First-principles data

At the r2SCAN+U level, Fe1 Li2 O12 P4 (Pc) shows a ρ of 2.83 g/cc and an energy relative to competing phases of 8 meV per atom.

According to AFQMC on cohesion (against r2SCAN+rVV10), Al2 Mg1 Se3 Te1 (R3m) has an auxiliary-field quantum Monte Carlo correction to the cohesive energy of -0.09 eV/atom.

At the r2SCAN+rVV10 level, Cu3 Sb2 (P3) shows a cell volume per atom of 19.1 Å^3/atom.

At the HSE06 hybrid DFT level, ilmenite-type ZnGeO3 (R-3) shows a theoretical smallest direct gap of 4.56 eV.